Relaxed structures from a DFT study of interstitial O near the interface of amorphous Al2O3 on amorphous InGaZn4O7

They can include metastable forms and reference structures, such as a clean host or a free molecule. Learned potentials proposed many of the starting structures, and made any amorphous part.

A periodic cell (Al52Ga11In11O156Zn44, charge -2), relaxed in r2SCAN:
274
Lattice="11 0 0 0 11 0 0 0 25.5228" pbc="T T T"
Al 3.633 1.358 0.027
Zn 3.561 4.382 0.032
Zn 0.571 1.334 0.203
O 5.508 3.853 0.177
O 8.583 7.755 0.187
Al 10.696 4.569 0.332
Zn 2.262 6.961 0.374
Zn 5.092 8.623 0.394
Ga 6.666 0.498 0.516
Zn 10.535 7.885 0.45
O 7.039 9.732 0.588
In 7.583 5.814 0.686
O 3.21 8.834 0.798
Zn 8.636 2.29 1.441
O 2.999 5.588 1.432
O 6.008 7.199 1.445
O 3.952 1.871 1.686
O 10.439 1.537 1.834
O 6.894 1.349 2.127
O 7.764 3.962 2.056
O 10.863 4.453 2.116
O 0.87 7.585 2.095
In 7.76 8.444 2.131
In 5.701 3.175 2.285
Zn 4.464 6.497 2.397
O 8.663 6.565 2.548
Zn 1.356 5.681 2.573
Zn 2.358 8.886 2.65
Zn 10.732 10.878 2.824
Ga 3.052 0.937 3.032
O 9.547 9.343 2.982
O 1.676 10.676 2.979
Zn 0.341 2.767 3.167
O 4.855 4.851 3.329
In 8.948 4.792 3.636
Zn 10.506 7.674 3.551
O 3.783 7.883 3.627
O 6.959 9.564 3.665
O 2.174 2.43 3.769
O 4.42 10.959 3.765
Zn 6.335 0.603 3.861
O 5.524 2.485 4.368
O 1.944 5.456 4.435
Zn 5.267 8.919 4.439
Ga 8.643 9.991 4.638
O 10.222 3.369 4.687
In 3.4 3.828 4.692
O 10.274 0.148 4.81
Zn 5.732 5.714 4.848
O 0.936 8.378 4.844
O 9.952 6.291 4.999
Zn 2.607 7.273 5.101
O 7.558 4.978 5.253
Zn 0.99 10.321 5.308
O 7.661 0.399 5.395
O 6.357 7.364 5.545
Zn 4.321 0.549 5.632
In 0.375 4.823 5.752
O 8.931 8.605 5.824
Ga 8.128 6.814 5.896
Zn 9.48 1.503 6.015
O 2.466 0.295 6.086
O 4.644 4.626 6.093
In 6.472 3.189 6.196
O 5.004 9.731 6.179
O 1.838 3.592 6.648
In 10.774 7.971 6.616
O 3.255 7.682 6.851
Zn 6.6 10.78 6.945
O 5.387 1.44 6.976
Zn 1.609 1.637 7.095
O 8.275 2.484 7.146
Zn 5.413 8.15 7.274
Zn 2.957 9.618 7.258
O 0.564 6.187 7.408
O 0.86 9.537 7.396
O 10.793 1.415 7.632
O 8.682 6.764 7.697
Zn 4.659 5.098 7.977
O 6.24 4.016 8.183
Zn 2.295 6.926 8.316
O 6.748 9.479 8.36
Ga 1.985 3.859 8.523
O 5.55 6.725 8.541
Zn 4.308 1.213 8.606
Zn 9.86 2.749 8.682
Zn 7.207 2.422 8.822
Zn 10.144 5.614 8.814
O 3.898 10.301 8.79
Zn 0.235 10.769 8.772
O 2.603 2.151 8.869
Zn 7.275 5.582 8.857
O 3.053 5.234 9.073
In 8.406 8.441 9.139
O 0.376 4.032 9.383
O 8.725 4.325 9.369
O 9.515 10.149 9.375
O 5.937 1.343 9.763
O 2.153 7.928 9.935
Zn 5.849 10.263 10.04
O 10.257 7.06 10.066
O 8.775 1.927 10.222
O 1.241 0.051 10.418
O 7.51 7.012 10.37
Zn 5.556 7.282 10.395
In 2.997 9.738 10.612
Ga 8.874 0.146 10.79
Ga 0.812 7.398 11.028
In 2.186 1.844 11.119
Ga 8.352 3.577 11.133
Zn 3.392 5.199 11.125
O 4.871 8.883 11.203
O 7.414 10.158 11.239
O 4.001 0.637 11.273
Ga 5.294 2.22 11.297
O 3.744 3.32 11.28
O 6.531 3.705 11.326
Zn 0.211 4.494 11.38
Zn 8.96 6.943 11.684
O 9.376 4.969 11.923
O 1.573 5.835 11.914
O 4.883 6.15 11.907
O 0.468 2.717 12.037
O 0.04 8.501 12.176
O 9.852 0.22 12.334
Zn 0.581 10.338 12.332
Zn 6.164 5.008 12.747
O 2.471 10.1 12.7
O 8.409 2.651 13.034
Zn 4.715 7.856 12.98
Zn 7.424 9.542 13.025
Al 3.837 0.345 13.054
O 5.545 1.472 13.081
Ga 10.105 1.899 13.085
O 8.6 7.963 13.284
O 2.813 1.752 13.374
O 2.944 7.596 13.702
Al 1.979 6.137 13.763
Zn 4.16 3.077 13.927
Zn 9.021 4.744 13.854
Zn 10.438 8.287 14.037
Ga 6.951 2.135 14.135
Zn 1.404 2.885 14.135
O 7.429 5.726 14.139
O 2.676 4.532 14.166
O 6.154 8.306 14.222
O 4.24 10.165 14.29
O 0.131 1.368 14.448
O 5.995 3.761 14.363
O 10.522 3.878 14.44
O 0.435 6.64 14.477
Al 2.62 9.19 14.489
O 0.839 9.646 14.675
O 7.133 10.614 14.669
Al 7.666 7.426 14.828
Al 5.599 9.782 15.334
Al 0.278 0.069 15.544
Al 6.323 5.064 15.7
O 7.753 1.831 15.814
O 9.096 8.022 15.796
O 4.008 2.805 15.876
Al 8.031 0.12 16.082
Al 3.061 4.359 16.07
O 4.62 5.468 16.063
Al 10.74 3.899 16.154
Al 0.549 6.659 16.237
O 3.019 8.886 16.207
O 9.687 10.557 16.154
O 1.445 3.352 16.251
O 2.168 6.011 16.313
O 7.093 6.595 16.381
O 5.289 0.202 16.627
O 10.242 5.545 16.748
O 7.582 4.261 16.775
O 6.164 8.928 16.788
O 1.062 0.567 16.952
Al 9.857 9.001 17.001
Al 4.745 1.811 17.076
O 0.434 8.201 17.146
O 9.87 2.89 17.224
Al 7.989 2.643 17.445
Al 1.665 2.057 17.486
Al 8.564 5.554 17.515
Al 3.631 6.227 17.495
Al 2.109 8.763 17.652
O 7.664 10.924 17.82
Al 6.467 7.524 17.868
O 3.267 4.521 17.995
Al 6.001 10.253 18.028
O 3.283 1.591 18.073
O 6.119 2.502 18.077
O 5.119 6.53 18.478
O 2.647 7.322 18.556
O 7.817 6.669 18.716
O 9.531 9.409 18.712
O 1.086 2.936 18.923
O 2.25 10.043 18.854
O 8.77 1.887 19.033
Al 10.185 3.076 19.064
O 9.135 4.565 19.059
Al 8.911 0.117 19.216
O 6.015 8.847 19.175
Al 3.332 0.358 19.295
O 5.097 0.173 19.382
Al 2.543 4.105 19.524
Al 5.746 3.094 19.683
O 1.206 5.335 19.995
O 6.489 4.658 20.094
Al 5.258 5.915 20.114
Al 10.065 8.441 20.074
O 3.975 3.071 20.197
Al 8.224 5.602 20.176
O 0.789 8.396 20.195
O 10.704 0.268 20.282
Al 2.107 7.008 20.265
Al 1.202 10.139 20.413
O 9.502 6.892 20.534
O 3.623 5.585 20.647
Al 5.072 8.626 20.627
O 7.794 10.811 20.592
O 2.463 0.398 20.834
Al 6.142 0.326 20.877
O 10.516 3.083 20.924
O 3.349 8.34 21.008
O 5.997 2.063 21.132
O 5.887 7.142 21.245
Al 0.549 4.455 21.366
Al 10.764 1.475 21.643
O 9.528 9.147 21.642
O 5.34 9.976 21.702
Al 4.392 2.59 21.878
O 2.131 3.825 22.011
O 8.329 5.56 22.055
O 1.849 6.641 22.124
Al 9.057 7.296 22.212
Al 8.46 10.489 22.233
O 0.971 10.055 22.408
O 9.272 1.145 22.537
Al 3.283 5.332 22.488
Al 2.365 0.31 22.608
O 4.008 1.129 22.793
O 4.728 4.065 22.842
Al 2.982 8.056 22.759
O 1.091 1.63 22.911
O 10.77 4.852 22.94
O 6.874 0.317 23.033
O 7.658 7.921 23.046
Al 5.992 7.204 23.118
O 4.221 6.816 23.19
Al 8.957 4.589 23.342
O 10.449 7.497 23.322
O 7.561 3.374 23.418
Al 10.65 9.302 23.407
Al 5.097 10.552 23.411
O 3.286 9.833 23.511
Al 7.932 1.658 23.566
Al 1.645 3.269 23.729
Al 0.836 6.355 23.653
O 9 9.947 23.903
Al 6.05 4.208 24.029
O 2.284 5.085 24.083
O 5.776 8.857 24.123
O 1.948 7.859 24.236
O 6.536 5.87 24.257
Al 7.729 8.892 24.569
O 3.017 2.734 24.732
Al 2.137 9.564 25.022
O 5.066 0.406 25.104
O 0.392 3.152 25.074
O 9.085 4.738 25.125
O 0.316 9.53 25.128
O 8.048 1.472 25.292
O 0.365 6.133 25.43
O 2.189 0.327 25.473

A periodic cell (Al52Ga11In11O156Zn44, charge -2), relaxed in r2SCAN:
274
Lattice="11 0 0 0 11 0 0 0 25.5228" pbc="T T T"
O 2.179 0.315 0.004
Al 3.623 1.341 0.068
Zn 3.588 4.379 0.083
Zn 0.555 1.315 0.236
O 5.536 3.888 0.187
O 8.583 7.767 0.179
Zn 2.305 6.924 0.309
Al 10.684 4.585 0.356
Zn 5.084 8.635 0.357
Ga 6.658 0.504 0.506
Zn 10.536 7.915 0.489
O 7.024 9.737 0.574
In 7.565 5.82 0.671
O 3.2 8.819 0.777
O 5.987 7.212 1.413
Zn 8.63 2.286 1.454
O 2.994 5.606 1.457
O 3.966 1.87 1.719
O 10.433 1.551 1.86
O 6.881 1.351 2.123
O 7.772 3.956 2.077
O 10.852 4.486 2.143
O 0.834 7.623 2.128
In 7.744 8.453 2.121
In 5.713 3.191 2.302
Zn 4.467 6.527 2.409
O 8.595 6.564 2.542
Zn 1.339 5.737 2.582
Zn 2.362 8.896 2.621
Zn 10.756 10.89 2.838
O 9.54 9.373 2.947
O 1.691 10.681 2.994
Ga 3.05 0.954 3.068
Zn 0.335 2.793 3.181
O 4.874 4.882 3.344
Zn 10.503 7.737 3.623
O 3.784 7.917 3.632
O 6.942 9.586 3.648
In 8.932 4.822 3.653
O 2.17 2.451 3.798
O 4.415 10.985 3.814
Zn 6.319 0.625 3.861
O 5.529 2.511 4.39
O 1.947 5.491 4.442
Zn 5.26 8.956 4.46
Ga 8.639 10.032 4.592
O 10.205 3.375 4.713
In 3.406 3.869 4.696
O 10.284 0.172 4.805
Zn 5.746 5.748 4.87
O 0.909 8.378 4.926
O 9.945 6.293 5.002
Zn 2.596 7.325 5.105
O 7.569 5.016 5.306
O 7.667 0.432 5.373
Zn 0.968 10.311 5.365
O 6.363 7.395 5.578
Zn 4.327 0.554 5.686
O 8.956 8.628 5.722
In 0.37 4.855 5.752
Ga 8.14 6.877 5.93
Zn 9.465 1.57 5.962
O 2.473 0.281 6.139
O 4.657 4.651 6.112
In 6.481 3.226 6.207
O 5.045 9.77 6.211
O 1.856 3.625 6.625
In 10.717 7.978 6.718
O 3.294 7.748 6.842
Zn 6.654 10.793 6.945
O 5.427 1.46 7.021
Zn 1.583 1.682 7.019
O 8.23 2.455 7.172
Zn 5.424 8.177 7.289
O 0.594 6.176 7.434
O 0.813 9.577 7.419
Zn 2.92 9.639 7.375
O 10.772 1.528 7.581
O 8.816 6.986 7.719
Zn 4.692 5.095 8.005
O 6.26 4.016 8.218
Zn 2.371 6.832 8.232
O 6.709 9.539 8.408
Ga 1.981 3.885 8.498
O 5.599 6.733 8.543
Zn 4.31 1.247 8.585
Zn 9.767 2.876 8.579
Zn 0.112 10.87 8.684
O 2.613 2.168 8.811
Zn 7.083 2.376 8.853
Zn 7.276 5.62 8.928
O 3.857 10.373 8.921
Zn 10.238 5.771 8.968
O 3.11 5.174 9.11
O 8.812 4.498 9.295
In 8.38 8.578 9.264
O 0.411 4.029 9.409
O 9.436 10.325 9.422
O 2.278 7.811 9.824
O 5.74 1.416 9.952
O 8.636 2.093 10.141
Zn 5.737 10.278 10.108
O 10.365 7.282 10.173
O 1.186 0.059 10.293
O 7.515 7.082 10.414
Zn 5.522 7.305 10.397
In 2.868 9.64 10.67
Ga 8.719 0.353 10.798
In 2.263 1.766 10.915
Ga 0.983 7.377 11.039
Ga 8.459 3.775 11.118
O 6.634 4.046 11.235
Zn 3.433 5.155 11.241
O 4.776 8.877 11.225
O 7.332 10.264 11.229
Ga 5.484 2.552 11.4
O 3.748 3.236 11.37
Zn 0.402 4.428 11.393
O 9.628 5.084 11.781
Zn 8.934 7.025 11.771
O 3.436 0.312 11.882
O 4.904 6.187 11.92
O 1.657 5.832 11.983
Zn 0.326 10.527 12.031
O 0.78 2.66 12.112
O 1.223 8.831 12.104
O 9.753 0.54 12.293
O 9.297 8.667 12.719
Zn 6.431 5.355 12.758
O 8.552 2.917 12.92
Zn 4.641 7.871 12.983
Zn 7.664 9.64 13.031
O 5.806 1.909 13.089
Ga 10.224 2.138 13.171
O 1.272 0.249 13.638
Al 3.053 0.271 13.601
O 7.951 6.297 13.589
Zn 10.866 8.536 13.744
Zn 9.627 5.369 13.808
O 2.97 7.464 13.886
Zn 1.69 2.874 13.981
Zn 4.475 3.168 14.049
Al 1.94 6.033 13.972
Ga 7.187 2.58 14.109
O 2.868 4.486 14.133
O 6.212 8.373 14.085
O 10.826 3.95 14.155
O 0.181 6.658 14.211
O 3.228 1.78 14.37
O 6.253 4.219 14.375
O 3.918 9.935 14.467
O 7.141 10.636 14.62
O 10.513 1.662 14.913
Al 7.489 7.383 14.946
Al 2.698 8.724 15.065
O 1.019 9.276 15.11
Al 5.63 9.839 15.222
Al 0.377 0.061 15.272
O 7.72 1.917 15.764
Al 10.685 3.337 15.817
O 8.939 7.907 15.812
Al 8.161 0.209 15.909
O 1.802 5.947 15.923
O 9.736 10.433 15.919
O 4.35 5.736 16.034
Al 0.156 6.559 16.048
O 1.501 3.232 16.149
Al 2.97 4.462 16.069
Al 5.886 4.817 16.07
O 4.619 3.288 16.151
O 6.827 6.396 16.236
O 9.965 5.305 16.374
O 5.26 0.179 16.542
O 3.115 8.28 16.699
O 6.186 8.891 16.67
O 1.095 0.483 16.771
Al 9.778 8.964 16.901
O 7.326 4.154 17.043
Al 4.827 1.808 17.07
O 9.794 2.847 17.226
O 0.213 7.946 17.228
Al 1.652 1.95 17.374
Al 3.52 6.499 17.435
Al 7.917 2.523 17.521
Al 8.539 5.36 17.465
O 7.705 0.018 17.674
Al 6.42 7.462 17.777
O 3.29 1.563 17.947
O 3.054 4.709 17.88
Al 1.806 8.541 17.906
Al 6.046 10.231 17.922
O 6.128 2.298 18.233
O 5.028 6.573 18.478
O 7.782 6.583 18.549
O 9.493 9.462 18.628
O 2.417 7.121 18.694
O 1.074 2.851 18.81
O 2.13 10.018 18.806
Al 10.192 3.065 19.031
O 8.764 1.9 19.102
O 9.211 4.589 19.055
O 6.056 8.83 19.091
Al 8.893 0.133 19.189
Al 3.274 0.305 19.193
O 5.027 0.068 19.296
Al 2.424 4.05 19.334
Al 5.694 3.114 19.713
Al 10 8.501 20.011
O 3.887 3.15 20.092
O 6.456 4.683 20.074
O 1.209 5.192 20.089
Al 8.21 5.616 20.103
Al 5.218 5.947 20.115
O 0.729 8.387 20.151
O 10.672 0.237 20.265
Al 2.102 6.877 20.381
O 9.341 6.993 20.443
Al 1.163 10.123 20.419
O 7.727 10.832 20.544
Al 5.071 8.66 20.563
O 3.629 5.646 20.745
O 2.446 0.395 20.776
Al 6.057 0.353 20.78
O 10.58 3.007 20.898
O 3.334 8.35 20.998
O 5.823 2.057 21.129
O 5.883 7.185 21.221
Al 0.624 4.297 21.447
Al 10.738 1.416 21.648
O 9.494 9.181 21.614
O 5.311 10.011 21.662
Al 4.168 2.661 21.846
O 8.4 5.539 22.008
O 2.243 3.71 22.115
O 1.836 6.622 22.167
Al 9.028 7.303 22.161
Al 8.393 10.497 22.204
O 0.952 10.049 22.366
O 9.23 1.139 22.512
Al 2.344 0.308 22.572
Al 3.321 5.343 22.554
O 3.93 1.163 22.788
O 4.725 4.076 22.843
Al 2.986 8.083 22.758
O 1.052 1.601 22.943
O 6.849 0.327 23.045
O 10.818 4.774 22.974
O 7.653 7.917 23.034
Al 5.986 7.228 23.098
O 4.218 6.85 23.223
Al 8.966 4.584 23.335
O 10.435 7.484 23.259
O 7.566 3.376 23.407
Al 10.615 9.299 23.372
Al 5.083 10.594 23.381
O 3.263 9.851 23.501
Al 7.916 1.657 23.567
Al 0.81 6.356 23.663
Al 1.647 3.247 23.816
O 8.976 9.954 23.876
Al 6.053 4.208 24.012
O 2.294 5.099 24.13
O 5.771 8.884 24.09
O 6.544 5.873 24.218
O 1.926 7.876 24.222
Al 7.722 8.897 24.556
O 3.021 2.736 24.804
Al 2.116 9.569 25.017
O 5.052 0.418 25.097
O 0.395 3.15 25.14
O 9.083 4.746 25.121
O 0.293 9.541 25.093
O 8.046 1.481 25.295
O 0.35 6.154 25.439

A periodic cell (Al52Ga11In11O156Zn44), relaxed in r2SCAN:
274
Lattice="11 0 0 0 11 0 0 0 25.5228" pbc="T T T"
Al 3.611 1.346 0.031
Zn 3.536 4.373 0.04
Zn 0.557 1.338 0.19
O 5.49 3.869 0.17
O 8.556 7.746 0.178
Al 10.678 4.572 0.348
Zn 2.24 6.951 0.369
Zn 5.082 8.63 0.395
Ga 6.639 0.497 0.512
Zn 10.513 7.889 0.452
O 7.002 9.726 0.581
In 7.563 5.818 0.678
O 3.196 8.828 0.789
Zn 8.61 2.315 1.414
O 2.984 5.589 1.44
O 6.008 7.2 1.447
O 3.935 1.883 1.686
O 10.426 1.575 1.823
O 6.866 1.373 2.112
O 7.762 3.993 2.068
O 10.854 4.47 2.139
O 0.868 7.597 2.108
In 7.752 8.456 2.127
In 5.697 3.206 2.268
Zn 4.447 6.521 2.388
Zn 1.351 5.698 2.597
O 8.697 6.606 2.576
Zn 2.362 8.892 2.627
Zn 10.705 10.906 2.76
Ga 3.05 0.967 3.04
O 9.55 9.371 2.951
O 1.668 10.685 3.026
Zn 0.334 2.782 3.179
O 4.871 4.889 3.326
In 8.96 4.824 3.647
Zn 10.493 7.696 3.554
O 3.793 7.915 3.633
O 6.962 9.611 3.644
O 2.166 2.439 3.81
O 4.397 10.996 3.812
Zn 6.308 0.645 3.852
O 5.504 2.533 4.364
Zn 5.285 8.955 4.428
O 1.958 5.475 4.463
Ga 8.655 10.046 4.595
O 10.225 3.388 4.723
In 3.437 3.85 4.672
O 10.293 0.196 4.774
Zn 5.756 5.762 4.83
O 0.944 8.406 4.873
O 9.976 6.322 5.048
Zn 2.621 7.307 5.106
Zn 1.052 10.364 5.107
O 7.684 0.474 5.345
O 7.581 5.032 5.276
O 6.374 7.401 5.554
Zn 4.285 0.522 5.692
In 0.396 4.846 5.784
O 8.945 8.666 5.78
Zn 9.464 1.583 5.934
Ga 8.152 6.888 5.904
O 4.655 4.68 6.092
O 2.422 0.244 6.159
In 6.471 3.252 6.169
O 5.095 9.774 6.18
In 10.769 7.988 6.623
O 1.848 3.581 6.682
O 3.268 7.739 6.87
Zn 6.652 10.846 6.897
O 5.389 1.493 6.984
Zn 1.539 1.65 7.048
O 8.251 2.511 7.137
Zn 5.365 8.188 7.236
Zn 2.807 9.621 7.373
O 0.606 6.2 7.457
O 10.737 1.461 7.641
O 0.801 9.463 7.59
O 8.791 6.937 7.726
Zn 4.706 5.159 7.969
O 6.288 4.086 8.18
Zn 2.344 6.869 8.304
O 6.814 9.675 8.415
Ga 2.02 3.848 8.542
O 5.636 6.793 8.508
Zn 4.282 1.248 8.561
Zn 9.784 2.897 8.566
Zn 0.107 10.845 8.733
Zn 7.098 2.431 8.784
Zn 7.349 5.658 8.812
O 3.908 10.338 8.817
O 2.577 2.119 8.925
Zn 10.289 5.768 8.976
O 3.138 5.171 9.125
In 8.39 8.556 9.137
O 8.833 4.509 9.34
O 0.433 4.035 9.423
O 5.781 1.465 9.845
O 9.547 10.165 9.766
O 2.386 7.779 9.978
Zn 5.777 10.308 10.043
O 8.649 2.088 10.093
O 10.496 7.18 10.311
O 7.585 7.097 10.377
Zn 5.591 7.287 10.374
O 1.204 10.917 10.385
In 3.012 9.69 10.609
Ga 8.597 0.431 10.869
In 2.193 1.704 11.044
Ga 8.448 3.718 11.114
Ga 1.12 7.238 11.138
Zn 3.5 5.144 11.207
O 4.893 8.869 11.191
Ga 5.423 2.47 11.34
O 6.622 3.92 11.324
Zn 0.427 4.391 11.388
O 7.166 10.492 11.383
O 3.744 3.245 11.504
Zn 10.751 9.984 11.52
O 3.814 0.475 11.567
Zn 8.976 6.944 11.729
O 9.636 4.968 11.853
O 4.969 6.168 11.908
O 1.724 5.741 12.082
O 0.725 2.659 12.171
O 9.782 0.45 12.258
O 0.967 8.692 12.353
O 9.289 8.666 12.63
O 2.21 9.437 12.618
Zn 6.463 5.303 12.759
O 8.465 2.688 12.889
Zn 4.676 7.866 12.936
Zn 7.596 9.575 13.008
O 5.687 1.678 13.105
Ga 10.181 2.021 13.171
Al 4.214 0.541 13.271
O 7.997 6.233 13.598
Zn 9.669 5.301 13.819
O 3.05 7.431 13.926
O 3.149 1.632 14.034
Zn 4.3 3.238 13.984
Ga 7.123 2.444 14.11
Al 2.026 6.035 14.071
O 6.273 8.286 14.092
Zn 10.539 8.492 14.059
Zn 1.564 2.675 14.163
O 4.224 10.014 14.177
O 6.185 4.086 14.336
O 2.713 4.39 14.268
O 10.51 3.741 14.409
O 0.249 6.599 14.35
O 0.166 1.301 14.496
Al 2.673 9.033 14.631
O 7.103 10.594 14.622
Al 7.529 7.324 14.939
O 0.96 9.566 14.878
Al 5.653 9.711 15.261
Al 0.274 0.013 15.594
O 9.04 7.929 15.693
O 7.756 1.861 15.764
Al 8.015 0.138 15.987
Al 5.946 4.766 16.04
O 9.629 10.453 16.019
O 4.521 3.13 16.076
Al 10.74 3.73 16.125
O 4.382 5.601 16.079
O 1.928 5.961 16.107
Al 3 4.321 16.16
O 6.865 6.359 16.23
Al 0.31 6.625 16.174
O 1.476 3.212 16.286
O 3.091 8.747 16.343
O 5.263 0.11 16.564
O 10.121 5.401 16.637
O 6.319 8.857 16.697
O 7.396 4.128 16.989
Al 9.726 8.951 16.966
O 0.86 0.503 17.102
Al 4.795 1.734 17.1
O 0.304 8.136 17.121
O 9.82 2.84 17.26
Al 7.932 2.489 17.523
Al 3.505 6.297 17.488
Al 1.582 1.961 17.572
Al 8.551 5.334 17.564
Al 1.987 8.723 17.675
O 7.663 10.998 17.748
Al 6.404 7.422 17.799
O 3.256 1.51 17.965
O 3.087 4.594 17.987
Al 6.027 10.199 17.977
O 6.122 2.319 18.183
O 5.036 6.484 18.456
O 2.477 7.263 18.549
O 7.783 6.583 18.573
O 9.444 9.399 18.669
O 2.198 10.007 18.848
O 1.06 2.9 18.969
O 8.744 1.873 19.105
Al 10.163 3.039 19.122
O 9.155 4.55 19.118
O 5.956 8.777 19.081
Al 8.903 0.108 19.235
O 5.069 0.098 19.338
Al 3.309 0.307 19.262
Al 2.498 4.122 19.564
Al 5.736 3.058 19.716
O 1.123 5.311 20.03
O 6.455 4.648 20.07
Al 5.197 5.887 20.107
Al 9.992 8.472 20.06
O 3.947 3.05 20.15
Al 8.17 5.602 20.171
O 0.714 8.382 20.176
O 10.658 0.239 20.265
Al 2.01 6.986 20.284
Al 1.164 10.12 20.415
O 9.342 6.956 20.481
O 3.561 5.545 20.626
Al 5.032 8.607 20.578
O 7.743 10.765 20.566
O 2.434 0.391 20.801
Al 6.095 0.299 20.859
O 10.488 3.037 20.961
O 3.303 8.311 20.97
O 5.941 2.029 21.147
O 5.854 7.124 21.202
Al 0.513 4.406 21.4
O 9.505 9.16 21.644
Al 10.729 1.426 21.665
O 5.297 9.945 21.675
Al 4.322 2.581 21.867
O 2.123 3.789 22.006
O 8.334 5.542 22.043
O 1.817 6.631 22.123
Al 9.016 7.29 22.2
Al 8.401 10.463 22.234
O 0.939 10.05 22.375
O 9.222 1.112 22.524
Al 3.255 5.319 22.492
Al 2.339 0.297 22.586
Al 2.956 8.047 22.743
O 3.968 1.113 22.777
O 4.701 4.058 22.817
O 1.062 1.606 22.924
O 6.831 0.293 23.017
O 10.753 4.829 22.961
O 7.618 7.928 23.018
Al 5.961 7.201 23.098
O 4.196 6.806 23.154
O 10.421 7.484 23.293
O 7.534 3.364 23.409
Al 8.933 4.574 23.351
Al 10.612 9.294 23.389
Al 5.065 10.536 23.399
O 3.249 9.823 23.492
Al 7.89 1.643 23.553
Al 1.625 3.257 23.742
Al 0.806 6.349 23.656
O 8.964 9.932 23.903
Al 6.023 4.206 24.012
O 2.261 5.074 24.078
O 5.74 8.845 24.112
O 6.519 5.868 24.23
O 1.93 7.847 24.228
Al 7.694 8.881 24.563
O 3.005 2.723 24.729
Al 2.114 9.554 25.014
O 5.038 0.397 25.095
O 0.383 3.158 25.088
O 9.064 4.724 25.136
O 0.293 9.521 25.105
O 8.02 1.465 25.28
O 0.34 6.139 25.434
O 2.168 0.311 25.501
